Compound	Symmetry	Functional	Remark	Heat of formation [eV/atom]
hexagonal HfZrSbN	P-6m2	HSE06 hybrid DFT	doubtful: it includes the strain energy of another functional's geometry	-1.13
triclinic RbMgAsBr3Cl3	P1	BEEF-vdW	-	-1.39
rhombohedral MnPbO3	R-3	vdW-DF-cx	doubtful: it includes the strain energy of another functional's geometry	-1.62
rhombohedral Ag2SrGeCl6	R3	r2SCAN meta-GGA	-	-1.33
rhombohedral SnHgSe2	R3m	TPSS	doubtful: it includes the strain energy of another functional's geometry	-0.18
rhombohedral La2PbTiO6	R-3	r2SCAN meta-GGA	-	-3.10
Zr2Te3SeCl4	Cm	r2SCAN meta-GGA	doubtful: it includes the strain energy of another functional's geometry	-1.39
tetragonal ZnGaAlO4	I-4	HSE06 hybrid DFT	-	-2.20
orthorhombic ordered In0.75Ga0.25Sb0.25As0.75	Amm2	PET-OMat-S (machine-learned potential)	-	-0.21
rhombohedral ordered Sn0.8Ge0.2Se	R-3m	DFT-LDA	-	-0.41
tetragonal YHfCu2	P4/mmm	DFT-LDA	-	-0.16
WZr4TiN6	P4mm	HSE06 hybrid DFT	doubtful: it includes the strain energy of another functional's geometry	-1.45
cubic HfAgZn2	Fm-3m	GGA-PBEsol	-	-0.11
trigonal TaPd2P2	P-3m1	r2SCAN meta-GGA	-	-0.50
monoclinic ordered Ca2Mg0.5Zn0.5PAs	Cm	r2SCAN meta-GGA	-	-1.21
La2Mn3CoGe4	C222	GGA-PBEsol	-	-0.50
monoclinic Ta3VGa4	Cm	r2SCAN meta-GGA	-	-0.22
trigonal HfWS2Te2	P3m1	BEEF-vdW	-	-0.65
Sn2GePb2	R-3m	DFT-LDA	-	0.15
triclinic Mn3V2O8	P-1	GGA-PBEsol	-	-1.94
cubic Hf4GeC3	Pm-3m	DFT-LDA	-	-0.53
rhombohedral Ti3Mo3IrCu	R3	r²SCAN+SOC	-	-0.28
orthorhombic ordered Cd0.2Hg0.8S0.2Te0.8	Imm2	PBEsol+D3(BJ)	-	-0.10
trigonal CoNiSn2	P-3m1	GGA-PBEsol	-	-0.19
tetragonal Na2LiSbS4	P-42m	GGA-PBEsol	-	-0.75
tetragonal ordered NbHfGe0.5Si0.5	P4mm	optB86b-vdW	-	-0.32
tetragonal ZrWGe2Si2	P4mm	MS-PBEl	-	-0.26
Rb2Na2HfS4	C222	PET-OMat-S (machine-learned potential)	-	-1.33
trigonal ordered GaP0.5As0.25Sb0.25	P3m1	WC	-	-0.25
orthorhombic RbYLuF7	Amm2	r2SCAN meta-GGA	-	-4.17
monoclinic Rb3GaP2O8	C2/m	r2SCAN meta-GGA	-	-2.36
MgHfIrAl	F-43m	RPA@r²SCAN	-	-0.65